Relaxed structures from a DFT study of C on P's site at the In core of the 90° Shockley partial in InP (F-43m)

They can include metastable forms and reference structures, such as a clean host or a free molecule. Learned potentials proposed many of the starting structures, and made any amorphous part.

The defect in the dipole's cell (CIn288P287, charge +1), relaxed in r2SCAN:
576
Lattice="20.4103 -20.5032 0.021 22.9027 20.5032 -0.0398 0 0 16.707" pbc="T T T"
P 11.418 -10.661 0.018
P 21.138 -7.261 0.006
P 28.306 -7.271 0.007
In 16.332 -6.394 0.001
In 23.547 -6.397 0.005
In 30.705 -6.433 0.027
P 30.784 -3.867 0.012
P 37.695 -3.932 -0.003
P 23.694 -3.837 0.003
In 18.928 -2.985 0.007
In 26.101 -2.962 -0.005
P 19.308 -0.446 0.033
In 21.725 0.436 -0.003
P 36.878 2.937 -0.011
P 22.056 2.983 0.002
P 14.97 3.057 0.004
In 17.346 3.873 0.01
In 24.476 3.859 -0.006
P 17.429 6.421 0.014
P 24.594 6.414 -0.002
P 31.883 6.362 0.036
In 19.821 7.267 0.002
In 27.015 7.26 0
In 34.306 7.257 -0.01
P 12.65 9.786 -0.008
P 19.837 9.82 0.007
P 27.053 9.822 -0.008
In 15.044 10.623 0.037
In 22.232 10.682 -0.009
In 29.473 10.679 0.002
P 22.179 13.241 -0.018
P 29.444 13.243 -0.024
In 17.393 14.022 -0.003
In 24.583 14.091 -0.028
In 31.865 3.781 0.111
P 15.007 13.171 0.091
In 33.187 -3.089 0.289
In 14.419 0.552 0.272
P 33.936 -0.616 0.9
P 36.01 -0.63 1.738
In 12.005 0.492 1.812
P 12.744 -3.64 1.953
P 30.049 -0.499 2.008
In 4.663 0.433 2.044
In 25.374 0.444 1.997
In 40.847 0.448 2.032
P 11.441 3.014 2.017
In 6.758 3.9 1.99
In 9.076 7.272 2.036
In 23.225 17.506 2.039
P 22.847 20.055 2.035
P 17.624 -17.506 2.082
In 20.031 -16.645 2.084
P 19.911 -14.093 2.087
P 27.088 -14.065 2.069
In 15.028 -13.258 2.093
In 22.314 -13.236 2.084
P 15.035 -10.678 2.09
P 22.286 -10.682 2.087
P 29.453 -10.691 2.085
In 31.861 -9.901 2.092
In 10.219 -9.752 2.11
In 17.464 -9.82 2.094
In 24.684 -9.819 2.089
P 31.846 -7.364 2.097
P 17.518 -7.255 2.102
P 24.722 -7.266 2.09
P 10.239 -7.161 2.09
In 19.945 -6.403 2.096
In 27.122 -6.423 2.09
In 12.665 -6.234 2.053
P 27.229 -3.865 2.081
P 5.213 -3.839 2.088
P 20.098 -3.844 2.106
In 36.516 -3.144 2.101
In 7.652 -3.004 2.133
In 22.521 -2.969 2.088
In 29.624 -3.041 2.096
In 15.285 -2.938 2.055
P 7.116 -0.461 2.062
P 22.93 -0.428 2.069
P 4.394 2.984 2.056
P 18.481 2.969 2.099
P 25.703 2.99 2.068
In 35.544 3.724 2.076
In 20.878 3.843 2.095
In 28.159 3.824 2.075
In 13.8 3.938 2.069
P 35.507 6.322 2.064
P 20.995 6.4 2.092
P 28.243 6.392 2.082
P 13.837 6.469 2.09
In 30.676 7.242 2.129
In 16.244 7.257 2.102
In 23.397 7.27 2.088
P 16.245 9.802 2.12
P 23.432 9.83 2.083
P 30.71 9.826 2.091
In 18.636 10.656 2.097
In 25.843 10.685 2.079
P 18.586 13.209 2.095
P 25.807 13.247 2.065
In 20.971 14.08 2.074
In 28.224 14.102 2.068
P 20.839 16.638 2.053
In 34.227 -6.542 2.225
P 15.813 -0.446 2.192
In 18.202 0.418 2.157
P 33.033 2.885 2.249
P 34.168 -4.003 2.411
In 32.352 0.416 2.65
C 12.195 -0.357 3.945
In 28.826 0.427 4.04
In 37.085 0.428 3.988
P 13.864 -7.167 4.145
In 11.753 -2.548 4.072
P 26.44 -0.44 4.135
P 39.568 -0.439 4.05
In 1.137 0.433 4.144
P 14.882 2.905 4.133
P 36.85 2.972 4.145
P 7.932 3.16 4.139
In 39.288 3.844 4.124
In 10.372 3.936 4.095
P 10.257 6.467 4.139
P 29.529 13.328 4.148
P 24.442 16.645 4.132
In 19.64 17.524 4.129
P 21.232 -17.52 4.17
In 23.622 -16.649 4.168
P 16.275 -14.1 4.175
P 23.505 -14.101 4.174
In 18.695 -13.243 4.174
In 25.895 -13.242 4.167
P 11.422 -10.672 4.188
P 18.677 -10.685 4.176
P 25.856 -10.696 4.176
In 28.254 -9.873 4.174
In 13.833 -9.754 4.167
In 21.09 -9.828 4.177
P 21.141 -7.271 4.179
P 28.251 -7.333 4.18
In 30.663 -6.594 4.191
In 16.318 -6.36 4.187
In 23.546 -6.403 4.176
In 9.055 -6.206 4.176
P 30.642 -4.071 4.169
P 37.706 -3.906 4.203
P 16.428 -3.801 4.2
P 23.688 -3.848 4.173
P 9.14 -3.586 4.16
In 3.944 -3.006 4.168
In 18.894 -2.971 4.188
In 26.092 -2.987 4.167
P 3.554 -0.454 4.156
In 14.409 0.312 4.188
In 21.77 0.434 4.188
In 7.794 0.685 4.151
P 29.355 2.947 4.185
P 22.076 2.984 4.173
In 17.272 3.799 4.175
In 24.496 3.854 4.159
P 17.393 6.366 4.187
P 24.614 6.418 4.167
P 31.88 6.354 4.24
In 19.791 7.235 4.178
In 34.309 7.242 4.159
In 12.658 7.29 4.175
In 27.034 7.281 4.166
P 12.64 9.826 4.181
P 19.824 9.794 4.18
P 27.086 9.853 4.162
In 15.053 10.611 4.215
In 22.22 10.669 4.171
In 29.509 10.74 4.169
P 22.176 13.229 4.161
In 17.396 14.04 4.189
In 24.578 14.086 4.151
P 19.337 -0.438 4.255
In 31.848 3.774 4.331
P 15.028 13.15 4.267
In 32.928 -3.126 4.491
P 32.251 -0.636 5.128
In 11.447 0.533 5.773
P 30.172 -0.632 5.951
P 36.122 -0.502 6.132
In 40.822 0.436 6.139
In 12.67 -6.26 6.237
P 5.23 -3.832 6.246
P 12.739 -3.665 6.22
In 29.584 -3.127 6.242
In 7.669 -2.986 6.199
P 4.4 2.988 6.236
P 11.448 3.039 6.205
In 13.86 3.878 6.228
In 28.125 3.855 6.246
P 13.838 6.425 6.249
P 35.556 6.409 6.249
In 9.075 7.285 6.236
In 25.85 10.684 6.248
P 25.815 13.248 6.236
In 20.976 14.091 6.246
In 28.231 14.107 6.227
P 20.84 16.652 6.22
In 23.228 17.518 6.218
P 22.858 20.07 6.182
P 17.605 -17.515 6.254
In 20.021 -16.657 6.258
P 19.902 -14.102 6.265
P 27.088 -14.052 6.268
In 15.069 -13.214 6.263
In 22.308 -13.245 6.266
P 22.278 -10.69 6.268
P 29.454 -10.678 6.267
P 15.051 -10.646 6.251
In 31.859 -9.875 6.296
In 10.22 -9.756 6.272
In 17.48 -9.812 6.263
In 24.676 -9.827 6.263
P 17.533 -7.254 6.26
P 24.708 -7.275 6.268
P 31.847 -7.337 6.304
P 10.238 -7.164 6.263
In 27.11 -6.45 6.27
In 19.956 -6.403 6.267
P 27.191 -3.897 6.267
P 20.107 -3.849 6.263
In 36.508 -3.05 6.274
In 22.529 -2.978 6.264
In 15.249 -2.912 6.32
P 7.132 -0.438 6.272
P 22.942 -0.439 6.27
In 4.68 0.438 6.253
In 18.05 0.432 6.299
In 25.35 0.459 6.252
P 18.466 2.971 6.264
P 25.685 3.003 6.258
In 20.876 3.835 6.255
In 35.637 3.848 6.275
In 6.756 3.915 6.278
P 20.996 6.397 6.263
P 28.233 6.416 6.262
In 16.24 7.247 6.277
In 23.401 7.265 6.253
In 30.664 7.27 6.303
P 16.244 9.795 6.302
P 23.438 9.827 6.255
P 30.705 9.846 6.264
In 18.638 10.646 6.268
P 18.597 13.198 6.267
In 34.239 -6.53 6.371
P 15.566 -0.364 6.389
P 33.218 2.941 6.43
P 34.193 -3.987 6.487
In 33.843 0.465 6.82
P 10.627 -0.448 8.01
In 11.308 -2.939 8.249
In 29.121 0.435 8.195
In 37.361 0.406 8.163
P 21.232 -17.522 8.343
In 13.84 -9.782 8.342
P 13.887 -7.207 8.31
In 16.334 -6.394 8.35
P 8.873 -3.807 8.347
In 3.985 -2.988 8.346
In 26.101 -2.961 8.349
P 39.749 -0.454 8.269
P 19.324 -0.443 8.336
P 26.633 -0.432 8.268
In 1.147 0.43 8.323
In 21.739 0.44 8.329
P 36.879 2.939 8.341
P 7.946 3.019 8.329
P 22.062 2.987 8.347
P 29.388 2.976 8.313
In 10.313 3.911 8.318
In 24.481 3.863 8.343
In 39.292 3.858 8.317
P 10.268 6.448 8.311
P 24.597 6.419 8.349
In 12.67 7.258 8.342
In 34.305 7.257 8.34
P 12.653 9.796 8.347
P 27.056 9.828 8.344
In 22.242 10.694 8.344
P 22.192 13.254 8.335
P 29.449 13.253 8.329
In 24.597 14.105 8.326
P 24.472 16.666 8.303
In 19.642 17.493 8.316
In 23.624 -16.654 8.353
P 16.279 -14.086 8.355
P 23.515 -14.098 8.35
In 18.699 -13.234 8.357
In 25.894 -13.197 8.35
P 11.417 -10.66 8.366
P 18.675 -10.674 8.357
P 25.876 -10.652 8.352
In 21.089 -9.82 8.357
In 28.28 -9.817 8.354
P 21.139 -7.261 8.362
P 28.305 -7.265 8.36
In 8.962 -6.369 8.359
In 23.547 -6.397 8.359
In 30.705 -6.431 8.382
P 30.783 -3.865 8.366
P 37.697 -3.93 8.351
P 16.491 -3.841 8.353
P 23.694 -3.837 8.357
In 18.933 -2.981 8.357
P 3.6 -0.437 8.372
In 8.271 0.48 8.372
P 15.003 3.108 8.352
In 17.381 3.902 8.363
P 17.443 6.444 8.367
P 31.883 6.362 8.388
In 19.836 7.282 8.355
In 27.018 7.265 8.352
P 19.846 9.834 8.359
In 15.049 10.628 8.391
In 29.476 10.686 8.355
P 15.01 13.176 8.445
In 17.396 14.025 8.35
In 31.864 3.782 8.464
In 33.186 -3.088 8.643
In 14.571 0.592 8.58
P 33.933 -0.616 9.254
In 12.085 0.594 9.848
P 36.007 -0.629 10.09
P 12.761 -3.721 10.288
In 25.369 0.444 10.349
P 17.629 -17.504 10.433
In 20.04 -16.646 10.435
P 19.915 -14.094 10.439
P 27.089 -14.053 10.422
In 15.027 -13.256 10.444
In 22.319 -13.238 10.44
P 15.032 -10.675 10.439
P 22.287 -10.683 10.441
P 29.453 -10.678 10.436
In 17.462 -9.819 10.447
In 24.686 -9.819 10.445
P 24.722 -7.265 10.445
P 10.236 -7.177 10.446
In 19.942 -6.4 10.449
In 27.122 -6.422 10.445
In 12.678 -6.301 10.382
P 27.228 -3.864 10.435
P 5.238 -3.814 10.447
In 22.521 -2.966 10.441
In 15.289 -2.935 10.421
P 30.046 -0.498 10.363
P 22.922 -0.423 10.417
In 40.862 0.451 10.373
P 4.399 2.976 10.413
P 11.433 3.031 10.39
P 18.506 2.982 10.449
P 25.7 2.991 10.42
In 35.543 3.724 10.428
In 28.157 3.822 10.427
In 6.753 3.909 10.404
In 13.797 3.944 10.42
In 20.899 3.854 10.445
P 35.507 6.322 10.416
P 21.006 6.41 10.445
P 28.24 6.39 10.434
P 13.846 6.476 10.448
In 9.072 7.287 10.395
In 23.406 7.279 10.44
P 23.44 9.84 10.436
P 30.706 9.82 10.443
In 18.641 10.662 10.45
In 25.85 10.697 10.432
P 18.591 13.215 10.448
P 25.819 13.261 10.419
In 20.977 14.086 10.426
In 28.236 14.124 10.422
P 20.846 16.644 10.404
In 23.233 17.511 10.39
P 22.866 20.061 10.363
In 31.864 -9.897 10.45
In 10.215 -9.765 10.462
P 31.848 -7.36 10.451
P 17.515 -7.253 10.455
P 20.096 -3.839 10.459
In 36.516 -3.142 10.454
In 29.623 -3.04 10.451
In 7.662 -2.919 10.471
P 15.908 -0.447 10.499
In 4.827 0.437 10.458
In 18.281 0.425 10.476
In 30.674 7.238 10.481
In 16.253 7.265 10.457
P 16.25 9.809 10.475
In 34.229 -6.539 10.58
P 7.293 -0.368 10.554
P 33.032 2.885 10.602
P 34.168 -4.001 10.765
In 32.349 0.416 11.004
P 12.31 -0.423 12.232
In 37.087 0.43 12.336
In 11.643 -2.892 12.444
P 39.57 -0.437 12.388
In 28.82 0.426 12.395
P 21.23 -17.519 12.523
In 23.626 -16.657 12.525
P 16.273 -14.096 12.528
P 23.509 -14.105 12.527
In 18.696 -13.243 12.525
In 25.901 -13.243 12.527
P 11.421 -10.679 12.542
P 18.676 -10.684 12.529
P 25.856 -10.696 12.531
In 28.255 -9.873 12.531
In 13.833 -9.763 12.524
In 21.089 -9.827 12.529
P 21.138 -7.269 12.532
P 28.252 -7.333 12.534
P 13.86 -7.179 12.508
In 30.664 -6.594 12.546
In 16.311 -6.363 12.541
In 23.544 -6.402 12.531
In 9.031 -6.247 12.536
P 30.643 -4.071 12.523
P 23.686 -3.846 12.528
P 9.067 -3.639 12.534
In 3.942 -2.995 12.521
In 18.896 -2.964 12.543
In 26.091 -2.986 12.522
P 3.552 -0.449 12.481
P 26.431 -0.438 12.49
In 1.143 0.435 12.477
In 21.774 0.435 12.545
P 29.351 2.945 12.539
P 14.923 2.965 12.489
P 22.078 2.985 12.53
P 36.851 2.973 12.497
P 7.886 3.091 12.493
In 17.312 3.828 12.529
In 39.289 3.846 12.474
In 10.269 3.946 12.479
In 24.497 3.853 12.515
P 17.409 6.387 12.543
P 24.613 6.416 12.522
P 10.262 6.483 12.482
In 19.804 7.247 12.532
In 34.308 7.237 12.512
In 12.661 7.289 12.535
In 27.032 7.276 12.52
P 12.645 9.827 12.535
P 19.83 9.803 12.534
P 27.08 9.846 12.515
In 22.225 10.674 12.524
In 29.502 10.725 12.523
P 22.178 13.233 12.514
P 29.511 13.308 12.504
In 17.398 14.042 12.542
In 24.579 14.089 12.504
P 24.442 16.647 12.484
In 19.641 17.525 12.479
P 37.707 -3.904 12.555
P 16.429 -3.799 12.558
P 19.339 -0.431 12.617
In 14.711 0.391 12.577
P 31.878 6.351 12.593
In 15.055 10.614 12.571
P 15.03 13.153 12.621
In 8.395 0.576 12.724
In 31.846 3.771 12.685
In 32.928 -3.125 12.845
P 32.25 -0.635 13.482
In 10.866 0.587 14.067
P 30.171 -0.632 14.305
P 36.126 -0.502 14.483
In 40.811 0.435 14.481
P 11.438 3.042 14.534
P 22.841 20.067 14.51
P 17.599 -17.515 14.606
In 20.015 -16.657 14.608
P 19.902 -14.101 14.617
P 27.086 -14.067 14.626
In 15.069 -13.211 14.619
In 22.309 -13.246 14.614
P 22.278 -10.69 14.62
P 29.454 -10.686 14.623
P 15.048 -10.642 14.614
In 31.857 -9.878 14.649
In 10.217 -9.771 14.628
In 17.478 -9.811 14.616
In 24.677 -9.829 14.618
P 17.528 -7.253 14.615
P 24.708 -7.276 14.622
P 10.233 -7.184 14.62
In 27.111 -6.452 14.625
In 19.952 -6.401 14.621
In 12.669 -6.295 14.621
P 5.2 -3.858 14.598
P 27.192 -3.898 14.621
P 20.104 -3.846 14.619
P 12.733 -3.711 14.628
In 29.584 -3.127 14.596
In 36.509 -3.05 14.627
In 22.527 -2.976 14.619
In 7.61 -2.942 14.595
P 6.981 -0.453 14.61
P 22.93 -0.436 14.636
In 4.62 0.428 14.609
In 25.341 0.457 14.61
P 4.384 2.983 14.598
P 18.469 2.969 14.625
P 25.681 3.001 14.615
In 20.877 3.834 14.615
In 35.638 3.847 14.628
In 6.755 3.891 14.596
In 13.832 3.852 14.595
In 28.122 3.851 14.601
P 13.839 6.407 14.603
P 20.994 6.394 14.619
P 28.23 6.411 14.616
P 35.556 6.408 14.604
In 16.233 7.242 14.634
In 9.072 7.273 14.587
In 23.398 7.26 14.609
P 23.432 9.821 14.61
P 30.701 9.836 14.618
In 18.636 10.643 14.622
In 25.843 10.673 14.604
P 18.594 13.195 14.62
P 25.802 13.235 14.591
In 20.972 14.088 14.599
In 28.216 14.09 14.585
P 20.833 16.649 14.572
In 23.22 17.516 14.568
P 31.847 -7.339 14.658
In 34.239 -6.531 14.724
In 15.239 -2.906 14.665
In 18.076 0.427 14.691
In 30.661 7.262 14.658
P 16.243 9.791 14.656
P 34.193 -3.987 14.84
P 15.604 -0.369 14.826
P 33.219 2.941 14.783
In 33.845 0.464 15.173
P 10.621 -0.386 16.493
In 29.122 0.435 16.549
In 37.363 0.404 16.517
In 11.275 -2.873 16.615
P 39.752 -0.454 16.622
P 26.634 -0.433 16.621
In 8.208 0.408 16.642
In 10.305 3.877 16.636
P 21.215 -17.52 16.7
In 23.608 -16.65 16.695
P 16.278 -14.087 16.71
P 23.51 -14.095 16.705
In 18.698 -13.234 16.708
In 25.894 -13.204 16.697
P 18.674 -10.674 16.71
P 25.876 -10.657 16.707
In 13.837 -9.774 16.711
In 21.089 -9.82 16.708
In 28.281 -9.825 16.707
P 13.881 -7.198 16.702
In 8.956 -6.371 16.707
P 8.861 -3.813 16.695
P 16.487 -3.843 16.7
In 3.958 -3.006 16.692
P 3.485 -0.468 16.697
In 1.07 0.428 16.676
P 7.94 2.975 16.656
P 29.389 2.976 16.667
In 39.29 3.857 16.671
P 10.261 6.424 16.666
In 12.66 7.245 16.686
P 24.448 16.649 16.658
In 19.64 17.492 16.67
